Simulation summary

monoclinic ZrO2 in P21/c, Cl on O's site next to interstitial O, charge -2, spin 1/2, on the O site with 3 Zr at a mean 2.09 Å, about C1 symmetry, nucleus: Zr with 7 O at 2.05 to 2.21 Å, 3.38 Å from the atom with the most spin
functional: r²SCAN on HSE06 geometries
remark: hardly checked against measurements for such a metal; much of the isotropic part may be the PAW potential's error; the isotropic part is numerically unsure by about 3 MHz; the orbital term is left out, and may be large; the isotropic part lacks core polarization; in a test radical the isotropic part was over 25% off the all-electron value
isotropic ⁹¹Zr hyperfine coupling a: -3.50 MHz